{"compound": "N diffusion along the coincidence interface of Cu(111) with β-Si3N4(0001)", "system": "matched at 9:1 surface cells, rotated by 0°, Si3N4 strained by -0.3% and -0.3%", "method": "r²SCAN", "remark": "this method missed its lab check; an idealized interface", "energy of substitutional N relative to the lowest-energy N configuration there [eV]": 0.57, "energy difference between interstitial N and the most stable state of N there [eV]": 0.00}